Q: What does hybrid DFT (HSE06) give for a substitutional Sr impurity at the Ba site (site 2 of 2) in 9R-barium ruthenium trioxide (1 out of 6) (remark: doubtful: it includes the strain energy of another functional's geometry)?
A: The substitution energy E_sub is 0.30 eV.

Task: estimate the DFT (r2SCAN) result for Ba4AlInSn2As2 (space group Pm, monoclinic).
Answer: ΔHf -0.92 eV/atom

Q: What does hybrid DFT (HSE06) give for a (0001) slab of Fe2Co2Ge (film thickness ~12 Å, plane indexed on the ordered lattice, Ni replacing the outermost Fe atoms)?
A: The max. atomic spin moment ms is 3.097 Bohr magnetons.

Task: estimate the DFT (r2SCAN) result for Ti3Mo2Pt(110) surface (space group P4/mmm, tetragonal) (6.7 Å slab).
Answer: density of states N(E) averaged over approximately EF ± 0.2 eV 1.167 states/eV per atom

Task: estimate the DFT (r2SCAN) result for a neutral Cu-on-Zn antisite in PdCuZn2 (space group P4/mmm) (32-atom cell).
Answer: mean radial shift ⟨Δr⟩ of the defect's first neighbours (negative if inward) -0.017 Å and maximum host-atom displacement 0.051 Å

Q: What does MACE-MPA-0 (machine-learned potential) give for TiRuIr2O8 (space group Imm2)?
A: The ΔHf is -1.50 eV/atom.

Q: What does DFT (r2SCAN) give for the (010) surface of In4Sn5 (space group C2/m) (4.8 Å film)?
A: The mean nearest-neighbor separation is 2.977 Å, the vertical distance between the film's topmost and bottommost nuclei is 2.986 Å and the shortest interatomic distance is 2.909 Å.

Task: estimate the SCAN+rVV10 result for the (100) surface of HfTaSi (space group P4/nmm) (11.3 Å film).
Answer: density of states N(E) averaged over approximately EF ± 0.2 eV 0.678 states/eV per atom

Task: estimate the BEEF-vdW result for LaAu2In(11-20) surface (space group P63/mmc, hexagonal) (12.0 Å slab) (remark: doubtful: it includes the strain energy of another functional's geometry).
Answer: surface formation energy 0.79 J m-2

Task: estimate the WC result for a substitutional C impurity at the Si site (site 5 of 7) in Sn4Ge5Si7 (space group P3m1, trigonal) (1 out of 21) (remark: doubtful: it includes the strain energy of another functional's geometry).
Answer: substitution energy E_sub 2.71 eV

Task: estimate the r2SCAN+SOC result for Ca5Sn2Sb (space group Fmmm, orthorhombic).
Answer: density of states N(E) averaged over approximately EF ± 0.4 eV 0.289 states/eV per atom

Task: estimate the DFT (LDA) result for Ca2Cu3Al (space group P63/mmc, hexagonal).
Answer: density of states N(E) averaged over approximately EF ± 0.4 eV 0.487 states/eV per atom

Task: estimate the PET-OMat-S (machine-learned potential) result for SrCa2N2 (space group P-3m1).
Answer: ΔHf -0.70 eV/atom

Q: What does hybrid DFT (HSE06) give for a substitutional Ni impurity at the Ru site (next to 6 Ru and 8 Ti) in ScTi2Ru3 (space group P4/mmm, tetragonal) (1 out of 12)?
A: The density of states N(E) averaged over approximately EF ± 0.4 eV is 0.238 states/eV per atom.

Q: What does hybrid DFT (HSE06) give for Mg2CdZnO4(010) surface (space group Cm, monoclinic) (6.7 Å slab)?
A: The calculated direct band gap is 3.249 eV.

Q: What does hybrid DFT (HSE06) give for a sheet of ZnIn2S4 (remark: doubtful)?
A: The electron affinity (EA) is 3.95 eV.

Q: What does DFT (PBEsol) give for BaNi2Si(11-20) surface (space group R-3m, rhombohedral) (12.0 Å slab)?
A: The surface formation energy is 1.14 J m-2.

Q: What does DFT (r2SCAN) give for NbVCo2Ge2 (space group Pm, monoclinic)?
A: The calculated width of the largest electronic gap close to EF is 0.937 eV and the calculated E_gap (HOMO-LUMO) is 0.937 eV.

Q: What does DFT (r2SCAN) give for the (010) surface of Ga2Si2O7 (space group P21/c) (9.4 Å film)?
A: The electron affinity (EA) is 4.73 eV.

Task: estimate the hybrid DFT (HSE06) result for Cd2HgO3 (space group R-3m).
Answer: calculated energy band gap 1.31 eV

Q: What does DFT (PBEsol) give for Ag3Te(311) surface (space group Pm-3m, cubic) (7.7 Å slab)?
A: The electron affinity (EA) is 4.86 eV.

Q: What does PET-OMat-S+D3(BJ) (machine-learned potential) give for ZrMoN2(10-10) surface (space group P31m, trigonal) (15.1 Å slab)?
A: The surface formation energy is 3.16 J m-2.

Task: estimate the DFT (LDA) result for Ca6Pt2Au (space group P-31m, trigonal) (remark: doubtful: it includes the strain energy of another functional's geometry).
Answer: ΔHf -0.61 eV/atom

Task: estimate the MACE-MPA-0 (machine-learned potential) result for Cs2LiAgBr2Cl2 (space group Pmm2).
Answer: highest phonon frequency at q = 0 for the cell used in the calculation 309.3 cm^-1